{"formula": "MoSi2", "sg": "No. 139", "case": "0.2 at% Si above stoichiometry", "xc": "RPBE + transition-state theory with r2SCAN vibrations", "remark": "the same calculation in r2SCAN missed its lab check on diffusion in compounds; may not be converged with the cell's size; a lower path may exist", "E_a of Si net-transport diffusivity (not tracer) at 300 °C, ⊥ c [eV]": 3.69, "common logarithm of the basal-plane net-transport diffusivity (not the tracer value) of silicon in cm²/s at 100 °C": -49.2, "common logarithm of the basal-plane net-transport diffusivity (not the tracer value) of silicon in cm²/s at 300 °C": -31.8, "common logarithm of the basal-plane net-transport diffusivity (not the tracer value) of silicon in cm²/s at 400 °C": -27.0}